Pm-3m LuPd(100) on P21/c Ba3As14(011); r2SCAN+rVV10 (remark: this method failed a lab check: work of separation); ideal work of separation: 2.60 J m⁻²
NaNb0.5Sb0.5O3/NaTa0.5Sb0.5O3 on NaTa0.5Sb0.5O3(001); a dielectric-dependent hybrid+SOC; hole barrier from the first layer into the second layer: 0.139 eV; calculated Eg(first layer): 4.894 eV; calculated Eg(second layer): 5.507 eV
cubic ScAs(100) with an orthorhombic Ta3S2(010) overlayer; r2SCAN+rVV10; ideal work of separation: 0.40 J m⁻²; shortest interatomic distance across the interface: 2.82 Å; Φ(film) − Φ(substrate): 0.62 eV
ZrOs2 on GaSb(110); r2SCAN with HSE06 band edges (remark: this method failed its lab check); n-type Schottky barrier height: 0.10 eV; p-type Schottky barrier height: 0.44 eV